DFT results

Q: What does PBEsol give for tantalum incorporated on the zirconium sublattice in ordered Hf0.4Zr0.4Ti0.2N (R-3m) (25% Ta)?
A: The lattice parameter along the a axis is 3.151 angstrom, the c-axis length is 38.38 angstrom, the ⟨d⟩ from the doped site to its 6 NNs is 2.200 angstrom and the ΔV_atom/V_atom is -1.281 %.

Q: What does PBEsol give for zinc incorporated on the copper sublattice in NiAs-type SnCu (1 in 16)?
A: The lattice parameter along the a axis is 4.133 angstrom, the c-axis length is 5.002 angstrom, the ⟨d⟩ from the doped site to its 8 NNs is 2.698 angstrom and the ΔV_atom/V_atom is 0.875 %.

Task: estimate the PBE result for a two-dimensional structure of FeS.
Answer: lattice parameter along the a axis 3.590 angstrom and out-of-plane distance between the outermost atoms 2.437 angstrom

Task: estimate the PBE result for Fe (Cmcm) (under +1.5% of biaxial strain in the (10-10) plane) (remark: doubtful).
Answer: lattice parameter along the a axis 2.495 angstrom, length of lattice vector b 4.221 angstrom and c-axis length 3.943 angstrom

Q: What does PBEsol give for Cl substituting for O (site 4 of 4) in MgZn3O4 (P3m1) (1 in 16)?
A: The lattice parameter along the a axis is 3.287 angstrom, the c-axis length is 10.59 angstrom, the ⟨d⟩ from the doped site to its 4 NNs is 2.364 angstrom and the ΔV_atom/V_atom is 4.429 %.

Q: What does PBEsol give for germanium incorporated on the antimony sublattice (next to 1 Cu and 3 Mg) in SrMgCuSb2 (P3m1) (1 in 12)?
A: The lattice parameter along the a axis is 4.415 angstrom, the c-axis length is 7.855 angstrom, the ⟨d⟩ from the doped site to its 4 NNs is 2.585 angstrom and the ΔV_atom/V_atom is -1.174 %.

Task: estimate the PBEsol result for Sb substituting for Ni in NiCr2O4 (I41/amd) (1 in 4).
Answer: lattice parameter along the a axis 5.949 angstrom, c-axis length 8.237 angstrom, ⟨d⟩ from the doped site to its 4 NNs 2.105 angstrom and ΔV_atom/V_atom 5.107 %

Task: estimate the PBE+D3(BJ) result for Sn3PtS8 (P-1).
Answer: lattice parameter along the a axis 3.643 angstrom, length of lattice vector b 6.299 angstrom and c-axis length 11.71 angstrom

Q: What does PBEsol give for Bi substituting for Sn (site 1 of 2) in Au3Ag3Sn2 (P-6m2) (25% Bi)?
A: The lattice parameter along the a axis is 6.050 angstrom, the c-axis length is 4.747 angstrom, the ⟨d⟩ from the doped site to its 12 NNs is 3.021 angstrom and the ΔV_atom/V_atom is 2.216 %.

Q: What does PBEsol give for bismuth incorporated on the tellurium sublattice in ordered PbS0.5Te0.5 (R-3m) (1 in 7)?
A: The lattice parameter along the a axis is 4.359 angstrom, the c-axis length is 21.36 angstrom, the ⟨d⟩ from the doped site to its 6 NNs is 3.188 angstrom and the ΔV_atom/V_atom is -0.096 %.

Experiment gives GeO2 (P42/mnm) a = 4.395, c = 2.859 Å (rutile).
Task: estimate the r2SCAN result for rutile GeO2.
Answer: lattice parameter along the a axis 4.414 angstrom and c-axis length 2.878 angstrom

Q: What does PBEsol give for zinc incorporated on the silver sublattice in wurtzite AgI (25% Zn)?
A: The lattice parameter along the a axis is 4.701 angstrom, the c-axis length is 7.040 angstrom, the ⟨d⟩ from the doped site to its 4 NNs is 2.787 angstrom and the ΔV_atom/V_atom is 0.511 %.

Q: What does rev-vdW-DF2 give for SnPbO2 (P4/nmm)?
A: The lattice parameter along the a axis is 3.928 angstrom and the c-axis length is 10.01 angstrom.

Task: estimate the PBE result for LiBe2PbGe (P4/nmm).
Answer: lattice parameter along the a axis 3.926 angstrom and c-axis length 11.07 angstrom

Task: estimate the PBEsol result for AlB3N3P (Cm).
Answer: lattice parameter along the a axis 12.22 angstrom, length of lattice vector b 2.788 angstrom, c-axis length 4.884 angstrom, theoretical density 2.784 g cm⁻³, average nearest-neighbor distance ⟨d_NN⟩ 1.574 angstrom and lattice angle β of the conventional cell 108.2 °

Task: estimate the PBE+D3(BJ) result for ordered W0.5Mo0.5S2 (C2/m).
Answer: lattice parameter along the a axis 24.80 angstrom, length of lattice vector b 3.151 angstrom, c-axis length 5.459 angstrom, theoretical density 6.514 g cm⁻³, average nearest-neighbor distance ⟨d_NN⟩ 2.402 angstrom and lattice angle β of the conventional cell 102.7 °